{"formula": "hexagonal La2O3", "sg": "P-3m1", "case": "La-site Hf complexed with La-site Hf, charge -1, spin 1/2, about C1 symmetry, nucleus: La with 7 O at 2.37 to 3.10 Å, with the most spin", "xc": "r2SCAN on HSE06 geometries", "remark": "this charge is never the stable one; the cell is far too small for this state; the isotropic part lacks core polarization", "A_iso(¹³⁹La) [MHz]": 65.6, "¹³⁹La dipolar hyperfine term A_dip (A∥ = A_iso + 2A_dip) [MHz]": 7.18}